Computed values

We ran rev-vdW-DF2//r²SCAN+rVV10 on the reaction Ni(CO)4 → Ni(CO)3* + CO* (dissociative adsorption) on W(110) surface, no adsorbates or surface termination groups (1.13 nm² cell) (remark: r2SCAN+rVV10 missed its lab check on barriers; a lower path may exist) and found that its energy barrier measured from the adsorbed state is 0.20 eV, its ΔETS with reactants at infinite separation as reference is -4.36 eV and its reverse barrier height Eb,rev is 0.13 eV.
We ran RPBE//rev-vdW-DF2 on MoCp2Cl2 adsorbed on Mo(110) precovered with 11.4 O per nm² (1.75 nm² cell) (remark: the same calculation in rev-vdW-DF2 missed its lab check on clean surfaces; the layer has a lower arrangement that the search missed) and found that its Ead (negative = bound) is -0.92 eV.
When an O atom (neighbours Ga at 1.84 Å (which has 4 O), Zn at 1.93 Å (4 O), In at 2.21 Å (6 O); 3.0 Å from the defect) at an O vacancy (charge +2; the missing O was bonded to 1 Ga and 3 Zn; nearest metals Zn at 2.0 Å, Zn at 2.0 Å, Ga at 2.2 Å, Zn at 2.8 Å and Ga at 3.0 Å) in a-InGaZnO (In:Ga:Zn = 1:3:6) (1 eV broadening, energy scale calibrated to ZnO's measured peak) is calculated with LAK with a full core hole on r²SCAN geometries (remark: not checked against measurements; a learned potential made the glass; includes a lasting rearrangement of the glass), the O K-edge absorption intensity at the top of peak 1 of 3 (as a cross section) is 0.90 Mb, the O K-edge XAS peak cross-section (peak 2 of 3) is 0.81 Mb and the σ_peak (O K-edge XAS, peak 3 of 3) is 0.46 Mb.
We ran CCSD(T)//ωB97X-D3(BJ) on the gas-phase dissociative ionization e⁻ + Si(NiPr2) → Si⁺ + NiPr2 + 2 e⁻ (remark: not checked against measurements) and found that its thermochemical onset at 0 K is 12.00 eV.
When a Hf(Al)-Zr(Al) pair in wurtzite AlN in No. 186 (charge +1, spin 1/2, about C1 symmetry, nucleus: Zr with 4 N at 2.04 to 2.10 Å, part of the defect and with the most spin) is calculated with HSE (remark: hardly checked against measurements for such a metal; the orbital term is left out, and may be large; the isotropic part lacks core polarization), the axial hyperfine parameter b of ⁹¹Zr (defined by A∥ = a + 2b) is -27.0 MHz.
We ran CCSD(T)//ωB97X-D3(BJ) on the gas-phase dissociative ionization e⁻ + BMe2(OSiMe3) → BMe2 + OSiMe3⁺ (rearranged) + 2 e⁻ (remark: not checked against measurements) and found that its thermochemical onset at 0 K is 12.51 eV.
When the bimolecular gas-phase abstraction step CH3 + VOCl3 → CH3Cl + VOCl2 is calculated with PW6B95-D3(BJ)//ωB97X-D3(BJ) (remark: the same calculation in ωB97M-V missed its lab check on transition metals' reaction enthalpies), the molar reaction enthalpy ΔrH at T = 298 K is -51.6 kJ/mol.
When the removal of one surface atom as Ti(g) on restructured form of adsorbate-free C54-TiSi2(001) after adsorbing 5.1 N per nm² (1.57 nm² cell) is calculated with RPBE//r²SCAN+rVV10 (remark: not checked against measurements; a rebuilt layer, which a real surface needn't reach; an upper bound), the removal energy of the most easily removed site found, with surface species providing any ligands is 6.97 eV.
When the band of the antisymmetric Si-N stretch of NH bonded to two Si (the lower in wavenumber of 2 such; one mode per cell) at the reacting site after the step N-H* + Si(nPr)Cl3 → N-Si(nPr)Cl2* + HCl on β-Si3N4(0001) with 6.0 NH2/nm² and 6.0 NH/nm² (1.5 nm² cell) is calculated with GGA-PBEsol (remark: such values missed their lab check in r2SCAN+rVV10; the product may have lower forms; less sure, as it couples to atoms that were held), the band position (harmonic approximation) is 916 cm⁻¹.
We ran transition-state theory on RPBE//r²SCAN+rVV10 on the reaction C5H5* → C5H4* + H* (ligand's decomposition on a metal; following CpH → C5H5* + H) on bare Pt(111) (1.07 nm² cell) (remark: its electronic state is in doubt) and found that its log10 k (k in s⁻¹) at 100 °C is -2.3, its log10 k (k in s⁻¹) at 200 °C is 1.2, its log10 k (k in s⁻¹) at 300 °C is 3.5 and its log10 k (k in s⁻¹) at 400 °C is 5.1.
When cleavage fracture on a (0001) plane decorated with In_Ru substitutional defects in Ru in No. 194 (3.95 In per nm² or 1 per 4 primitive cells of the plane, neutral cell, cut between atomic planes 2.13 Å apart) is calculated with PBEsol on rescaled r²SCAN geometries (remark: not checked against measurements; may be of another magnetic state), the rigid ΔW_sep per In atom (doped minus pure crystal) is -1.84 eV, the σ_max of the rigid traction–separation curve (estimated at the r²SCAN peak position) is 35.0 GPa and the relative change in peak traction compared with the pure crystal, estimated at the r2SCAN peak opening is -16.8 %.
We ran HSE on a S(C)-V(C) pair in diamond (C) (in its lowest form at each charge) and found that its E_f(strained) − E_f(unstrained) for q = -2 at EF = E_VBM, hydrostatic ΔV/V0 = -1.5% is 189 meV, its E_f(strained) − E_f(unstrained) for q = -2 at EF = E_VBM, hydrostatic ΔV/V0 = +1.5% is -194 meV, its change in defect formation energy at -2% biaxial strain in the (001) plane, most favorable orientation, charge state -2, Fermi level at the VBM is 114 meV, its change in defect formation energy at +2% biaxial strain in the (001) plane, most favorable orientation, charge state -2, Fermi level at the VBM is -1003 meV, its formation energy at -1% strain under [110] uniaxial stress relative to the unstrained crystal, charge state -2, energetically most favourable orientation, Fermi level at the valence band maximum is -82 meV and its formation energy at +1% strain under [110] uniaxial stress relative to the unstrained crystal, charge state -2, energetically most favourable orientation, Fermi level at the valence band maximum is -332 meV.
We ran LDA on a rutile-type TiO2–SnO2 superlattice with (101) interfaces (1 and 3 cation planes in turn, stress-free, space group Pc, the ideal rutile cell's axes, single domain at 0 K and fixed strain) (remark: the same calculation in r2SCAN+rVV10 missed its lab check; undoped rutile TiO2 comes out much too soft) and found that its out-of-plane dielectric constant between fields of ±1 MV/cm is 14.8, its induced polarisation at 1 MV/cm normal to the layers, in the stiffer sense is 1.22 μC/cm2, its stored energy density at 1 MV/cm, cross-plane, in the stiffer sense is 0.61 J/cm³, its polarization response to 1 MV/cm along the superlattice normal, in the softer sense is 1.22 μC/cm2 and its U at 1 MV/cm along the stacking direction, softer polarity is 0.62 J/cm³.
When N on O's site next to N on O's site in rutile SnO2 in P42/mnm (charge +1, spin 1/2, about C1 symmetry, nucleus: Sn with 5 O at 2.03 to 2.08 Å and 1 N at 2.13 Å, 2.13 Å from the atom with the most spin) is calculated with r²SCAN on HSE06 geometries (remark: this charge is never the stable one), the N↑ − N↓ in the atom's Voronoi cell is -0.006 electrons.
When a surface Mg atom (bonded to 5 O, and to C of the adsorbate; level with the adsorbate-free surface's top heavy atom) beside intact adsorbed hexafluoroacetylacetone (enol) on bare MgO(100) surface (coverage 0.71 per nm²) is calculated with r²SCAN+rVV10 (remark: at best metastable, as a reacted form is lower; a bond of the surface opens), the minimum Mg–O bond length is 2.00 Å, the Mg-O bond length (max) is 2.27 Å and the length of the Mg-C bond to the adsorbed species is 2.39 Å.
When the reaction Al(dmae)3* → Al(dmae)3(g) (dmae = 2-dimethylaminoethoxide) at the added Al atom (originally bonded to 5 F) on α-AlF3(01-12) with one added AlF3 unit (1.92 nm² cell) is calculated with rev-vdW-DF2//r²SCAN+rVV10 (remark: not checked against measurements), the desorption energy (E_des) of the etch product is 4.22 eV.
When the aqueous cleavage of the Si-Si bond of SiH(OSiH3)(SiH3)-SiH3 (a cluster model of silicon's native oxide) by acid hydrolysis with H3O⁺ (3 further explicit waters, etchant at 1 mol/L, an alternative to the lowest path found, associative path) is calculated with r²SCAN-D4/SMD//B3LYP-D4 (remark: this method missed its lab check; probably too high, as the hydronium must stay beside the bond), the Δ‡G at 25 °C (greatest increase from the reactants or any preceding local minimum) is 171.6 kJ/mol.
When an ordinary Si-O bond near the interface of Si4O5N2 with Si(001) (1.4 Å into the amorphous Si4O5N2 from interface 1, total charge 0, reaction: among the atoms of Si-O + HF, a step that breaks F-H and forms Si-F and O-H) is calculated with r²SCAN+rVV10 + transition-state theory with a kT/h prefactor (remark: one path at one site in one model; a more direct path may be much lower; not checked against measurements), the log10 of the ZPE-corrected forward rate constant in s⁻¹ at 125 °C is -7.2, the log10 of the ZPE-corrected forward rate constant in s⁻¹ at 400 °C is 1.2, the log10 kr (s⁻¹, ZPE-corrected, T = 125 °C) is -1.0 and the log10 kr (s⁻¹, ZPE-corrected, T = 400 °C) is 4.9.
We ran rev-vdW-DF2 on the reaction CoCp(CO)2* → Co(cyclo[CCHCHCHCH])(CO)2* + H* on Si-terminated CoSi2(111) precovered with 6.1 Co per nm² (1.49 nm² cell) (remark: this method missed its lab check on clean surfaces' barriers; an adsorbed state may be short-lived; it may split as it lands) and found that its Ea from the adsorbed reactant is 0.73 eV.
We ran r²SCAN on an extra Cl atom in amorphous TiN (mean over cells, at the most stable site) (remark: a most stable site has a host atom moved to another place, and a lower one may have been missed; a learned potential made the glass) and found that its dNN of Cl is 2.35 Å and its coordination number of Cl is 5.5.
We ran r²SCAN+rVV10 on a C atom (in C10H10ClHf; bonded to H, 2 C and Hf; one of 10 alike) of reacted HfCp2Cl2 (split into C10H10ClHf (on O) and Cl (on Zr)) on hydroxylated monoclinic ZrO2(-111), with 4.5 bridging OH per nm² (coverage 0.75 per nm²) (remark: other products may be lower) and found that its C-H bond distance is 1.08 Å, its r(C-C) is 1.41 Å, its C-Hf bond distance is 2.54 Å and its height relative to the topmost heavy atom of the surface before adsorption is 2.8 Å.
We ran PBEsol on HSE06 geometries on a S(Si)-H(i) pair in diamond cubic Si in No. 227 (charge 0, spin 1/2, about C3v symmetry, nucleus: Si with 4 Si at 2.36 to 2.37 Å, 5.91 Å from the atom with the most spin, mean of 6 alike) (remark: the cell is far too small for this state; the isotropic part lacks core polarization) and found that its isotropic ²⁹Si hyperfine parameter A_iso is -14.8 MHz and its b(²⁹Si) (A∥ = a + 2b) is -0.48 MHz.
When an intermediate of the gas-phase ligand exchange Ir(CH3)F5 + Al(CH3)3 → Ir(CH3)2F4 + Al(CH3)2F (quartet, whose only reacting bonds are the old Ir-F and the new Al-F) is calculated with ωB97X-D3(BJ), the iridium–fluorine distance for the bond that the reaction cleaves is 2.23 Å, the iridium-fluorine bond order from Mayer analysis for the bond that the reaction breaks is 0.19, the aluminum–carbon distance for the bond that the reaction cleaves is 4.58 Å, the aluminum-carbon bond order from Mayer analysis for the bond that the reaction breaks is 0.00, the d(Ir–C) for the bond formed by the reaction is 4.17 Å and the Mayer bond order (MBO) of the Ir–C bond created during the reaction is 0.02.
We ran RPBE//rev-vdW-DF2 on the reaction H2* → 2 H* on Al-terminated Al3Ta(110) precovered with 8.6 CH3 per nm² (1.4 nm² cell) (remark: the layer has a lower arrangement that the search missed; the saddle is mainly another motion than the bond's breaking; it binds differently on the clean surface) and found that its transition-state destabilization relative to the clean surface, both energies referenced to the gas (positive = less stable) is -0.21 eV.